Computed values

Mg3BN3 in P4/mmm, Si substituting for B, 1 in 8 by r²SCAN (remark: doubtful) → net spin moment of the cell 0.333 μB, largest spin moment on one atom 0.120 μB
Cd3ZnS4 in #6, neutral Cd vacancy (site 2 of 6), 32-atom cell by CAM-B3LYP (remark: doubtful) → net spin moment of the cell 2 μB
AgSe2O5 in #2, Cd on the Ag site, 1 in 4 by AK13 (remark: doubtful) → net spin moment of the cell 0.004 μB, largest spin moment on one atom 0.001 μB
Bi2Si3O9 in P63/m, Nb substituting for Bi, 1 in 4 by RS-DDH → net spin moment of the cell 2 μB, largest spin moment on one atom 1.470 μB